Simulation summary

[DFT (r2SCAN)] AlIrO6Pd (space group P-31c): resistivity times mean free path along worst axis = 53.1 ×10⁻¹⁶ Ω m², spin polarisation of current = -98 %
[DFT (r2SCAN)] HfPt6Zn5 (space group Cmmm): resistivity times mean free path along worst axis = 39.3 ×10⁻¹⁶ Ω m²
[DFT (r2SCAN)] RuZr5 (space group C2/m): resistivity times mean free path along worst axis = 16.3 ×10⁻¹⁶ Ω m²
[DFT (r2SCAN)] GaMg3Sr2 (space group R-3m): resistivity times mean free path along worst axis = 16.8 ×10⁻¹⁶ Ω m²
[DFT (r2SCAN)] IrRu5 (space group Cm): resistivity times mean free path along worst axis = 6.14 ×10⁻¹⁶ Ω m²
[DFT (r2SCAN)] AsCoOSm (space group P4/nmm): resistivity times mean free path along worst axis = 929 ×10⁻¹⁶ Ω m², spin polarisation of current = 40 %
[r²SCAN+U] ordered Ba0.8Sr0.2FeO3 (space group P4/mmm): resistivity times mean free path along worst axis = 56.9 ×10⁻¹⁶ Ω m², spin polarisation of current = 100 %
[DFT (r2SCAN)] ordered La2Ga0.5Al0.5 (space group C2/m): resistivity times mean free path along worst axis = 41.5 ×10⁻¹⁶ Ω m²
[DFT (r2SCAN)] Mg3Sr (space group R-3m): resistivity times mean free path along worst axis = 18.3 ×10⁻¹⁶ Ω m²
[DFT (r2SCAN)] Ni6GaSn (space group P4/mmm): resistivity times mean free path along worst axis = 41.0 ×10⁻¹⁶ Ω m²
[DFT (r2SCAN)] As4HfPd4TiZr (space group Pm): resistivity times mean free path along worst axis = 337 ×10⁻¹⁶ Ω m²
[DFT (r2SCAN)] CuGe4Ir3La2 (space group P-4m2): resistivity times mean free path along worst axis = 55.0 ×10⁻¹⁶ Ω m²